First-principles data

When a single Co adatom on Cu(111) covered by one pseudomorphic Pd layer is calculated with transition-state theory on r2SCAN+rVV10 (remark: not checked against measurements; a lower site may have been missed; the adatom is metastable, as it's lower once it enters or rearranges the surface; the adatom is partly embedded, or the surface buckles under it; the added element's arrangement is assumed), the rate per path of hopping in the easiest direction (25 °C) is 1.6e+09 s⁻¹, the rate per path of hopping in the easiest direction (100 °C) is 6.9e+09 s⁻¹, the rate per path of hopping in the easiest direction (250 °C) is 3.6e+10 s⁻¹ and the rate per path of hopping in the easiest direction (400 °C) is 9e+10 s⁻¹.